DFT results

Ca:Hf0.5Zr0.5O2 in the antipolar Pbca phase, 3.12 cation% Ca, with compensating V_O on 1.56% of O sites, εxx = εyy = +3% referred to the polar phase's (111) plane, this phase's own lowest-energy orientation, one SQS realization, Zr16Hf15CaO63 | DFT-r2SCAN (remark: not checked against measurements) | energy relative to the polar Pca21 film: 6.4 meV per formula unit
noncentrosymmetric orthorhombic Pca2₁ polymorph of Hf0.5Zr0.5O2, εxx = εyy = +2% referred to the polar phase's (001) plane, this phase's own lowest-energy orientation, one SQS realization, Hf16Zr16O64 | DFT (LDA) (remark: not checked against measurements) | energy relative to the polar Pca21 film: -10.4 meV per formula unit
polar orthorhombic (Pca21) ZrO2 with Gd on 6.25% of the cation sites and compensating vacancies on 1.56% of the O sites, clamped to the polar phase's (111) plane at -2% biaxial strain, in its own lowest orientation, one quasi-random Zr30Gd2O63 cell | DFT-PBEsol (remark: not checked against measurements; the polar phase is strongly distorted; the best-oriented polar phase is strongly distorted) | energy relative to the polar Pca21 film: 0.0 meV per formula unit
Pca2₁ HfO2 with 3.12% Ca on cation sites, compensated by vacancies on 1.56% of O sites, εxx = εyy = -1% referred to the polar phase's (001) plane, this phase's own lowest-energy orientation, one SQS realization, Hf31CaO63 | DFT (LDA) (remark: not checked against measurements) | energy relative to the polar Pca21 film: 0.0 meV per formula unit
Ce-alloyed polar Pca2₁ HfO2 with Ce on 6.25% of cation sites, εxx = εyy = -2% referred to the polar phase's (001) plane, this phase's own lowest-energy orientation, one SQS realization, Hf30Ce2O64 | DFT-r2SCAN (remark: not checked against measurements) | energy relative to the polar Pca21 film: -23.1 meV per formula unit
Pca2₁ ZrO2 with 3.12% Ba on cation sites, compensated by vacancies on 1.56% of O sites, εxx = εyy = -1% referred to the polar phase's (001) plane, this phase's own lowest-energy orientation, one SQS realization, Zr31BaO63 | DFT-PBEsol (remark: not checked against measurements) | energy relative to the polar Pca21 film: 0.0 meV per formula unit
monoclinic (P21/c) HfO2 with Mg on 3.12% of the cation sites and compensating vacancies on 1.56% of the O sites, clamped to the polar phase's (111) plane at -3% biaxial strain, in its own lowest orientation, one quasi-random Hf31MgO63 cell | HSE06 on r²SCAN+rVV10 geometries (remark: not checked against measurements; the monoclinic phase is strongly distorted) | energy relative to the polar Pca21 film: -45.4 meV per formula unit
Pca2₁ Hf0.5Zr0.5O2 with 6.25% La on cation sites, compensated by vacancies on 1.56% of O sites, εxx = εyy = -2% referred to the polar phase's (111) plane, this phase's own lowest-energy orientation, one SQS realization, Hf15Zr15La2O63 | DFT (LDA) (remark: not checked against measurements) | energy relative to the polar Pca21 film: 0.0 meV per formula unit
tetragonal (P42/nmc) ZrO2 co-doped with 6.25 at.% Y and 6.25 at.% Ta (cation basis), εxx = εyy = -2% referred to the polar phase's (001) plane, this phase's own lowest-energy orientation, one SQS realization, Zr28Y2Ta2O64 | DFT (LDA) (remark: the same calculation in r2SCAN+rVV10 missed its lab check) | energy relative to the polar Pca21 film: -13.5 meV per formula unit
Al-doped monoclinic HfO2 (P21/c) with Al on 6.25% of cation sites and charge-compensating vacancies on 1.56% of O sites, εxx = εyy = 0% referred to the polar phase's (111) plane, this phase's own lowest-energy orientation, one SQS realization, Hf30Al2O63 | DFT (LDA) (remark: not checked against measurements; the monoclinic phase is strongly distorted) | energy relative to the polar Pca21 film: 29.9 meV per formula unit
Ge-doped monoclinic ZrO2 (P21/c) with 6.25% of cation sites substituted, εxx = εyy = -1% referred to the polar phase's (001) plane, this phase's own lowest-energy orientation, one SQS realization, Zr30Ge2O64 | DFT (LDA) (remark: not checked against measurements) | energy relative to the polar Pca21 film: -28.0 meV per formula unit
non-polar orthorhombic (Pbcn) HfO2, clamped to the polar phase's (011) plane at +3% biaxial strain, in its own lowest orientation | r²SCAN+rVV10 (remark: not checked against measurements) | energy relative to the polar Pca21 film: 44.2 meV per formula unit
monoclinic (P21/c) HfO2 with Ti on 6.25% of the cation sites, clamped to the polar phase's (111) plane at 0% biaxial strain, in its own lowest orientation, one quasi-random Hf30Ti2O64 cell | DFT (LDA) (remark: not checked against measurements; the monoclinic phase is strongly distorted) | energy relative to the polar Pca21 film: 44.3 meV per formula unit
Ce-alloyed polar Pca2₁ Hf0.5Zr0.5O2 with Ce on 6.25% of cation sites, εxx = εyy = +1% referred to the polar phase's (001) plane, this phase's own lowest-energy orientation, one SQS realization, Hf15Zr15Ce2O64 | DFT (LDA) (remark: not checked against measurements) | energy relative to the polar Pca21 film: -3.9 meV per formula unit
Pca2₁ Hf0.5Zr0.5O2 with 6.25% Gd on cation sites, compensated by vacancies on 1.56% of O sites, εxx = εyy = 0% referred to the polar phase's (001) plane, this phase's own lowest-energy orientation, one SQS realization, Hf15Zr15Gd2O63 | r²SCAN+rVV10 (remark: not checked against measurements) | energy relative to the polar Pca21 film: 0.0 meV per formula unit
monoclinic (P21/c) ZrO2 with Ce on 6.25% of the cation sites, clamped to the polar phase's (001) plane at -2% biaxial strain, in its own lowest orientation, one quasi-random Zr30Ce2O64 cell | r²SCAN+rVV10 (remark: not checked against measurements) | energy relative to the polar Pca21 film: -10.8 meV per formula unit
Sc-doped monoclinic Hf0.5Zr0.5O2 (P21/c) with Sc on 6.25% of cation sites and charge-compensating vacancies on 1.56% of O sites, εxx = εyy = 0% referred to the polar phase's (111) plane, this phase's own lowest-energy orientation, one SQS realization, Hf15Zr15Sc2O63 | DFT-PBEsol (remark: not checked against measurements; the monoclinic phase is strongly distorted) | energy relative to the polar Pca21 film: 34.3 meV per formula unit
Pca2₁ Hf0.5Zr0.5O2 with 3.12% Mg on cation sites, compensated by vacancies on 1.56% of O sites, εxx = εyy = -3% referred to the polar phase's (001) plane, this phase's own lowest-energy orientation, one SQS realization, Zr16Hf15MgO63 | DFT (LDA) (remark: not checked against measurements) | energy relative to the polar Pca21 film: -61.8 meV per formula unit
monoclinic (P21/c) ZrO2 with Mg on 3.12% of the cation sites and compensating vacancies on 1.56% of the O sites, clamped to the polar phase's (111) plane at +3% biaxial strain, in its own lowest orientation, one quasi-random Zr31MgO63 cell | DFT-r2SCAN (remark: not checked against measurements; the polar phase is strongly distorted) | energy relative to the polar Pca21 film: -47.0 meV per formula unit
antipolar Pbca phase of ZrO2 with 6.25% Ti substitution on the cation sublattice, εxx = εyy = +2% referred to the polar phase's (001) plane, this phase's own lowest-energy orientation, one SQS realization, Zr30Ti2O64 | DFT-PBEsol (remark: not checked against measurements) | energy relative to the polar Pca21 film: -7.2 meV per formula unit
Ba-doped monoclinic HfO2 (P21/c) with Ba on 3.12% of cation sites and charge-compensating vacancies on 1.56% of O sites, εxx = εyy = 0% referred to the polar phase's (111) plane, this phase's own lowest-energy orientation, one SQS realization, Hf31BaO63 | r²SCAN+rVV10 (remark: not checked against measurements; the monoclinic phase is strongly distorted) | energy relative to the polar Pca21 film: 55.3 meV per formula unit
Ge-doped monoclinic Hf0.5Zr0.5O2 (P21/c) with 6.25% of cation sites substituted, εxx = εyy = -2% referred to the polar phase's (111) plane, this phase's own lowest-energy orientation, one SQS realization, Hf15Zr15Ge2O64 | DFT-PBEsol (remark: not checked against measurements; the monoclinic phase is strongly distorted) | energy relative to the polar Pca21 film: -32.1 meV per formula unit
Al-doped monoclinic ZrO2 (P21/c) with Al on 6.25% of cation sites and charge-compensating vacancies on 1.56% of O sites, εxx = εyy = +2% referred to the polar phase's (001) plane, this phase's own lowest-energy orientation, one SQS realization, Zr30Al2O63 | DFT-PBEsol (remark: not checked against measurements; the polar phase is strongly distorted) | energy relative to the polar Pca21 film: -73.5 meV per formula unit
Ga-doped monoclinic Hf0.5Zr0.5O2 (P21/c) with Ga on 6.25% of cation sites and charge-compensating vacancies on 1.56% of O sites, εxx = εyy = -1% referred to the polar phase's (001) plane, this phase's own lowest-energy orientation, one SQS realization, Hf15Zr15Ga2O63 | DFT-r2SCAN (remark: not checked against measurements) | energy relative to the polar Pca21 film: -38.8 meV per formula unit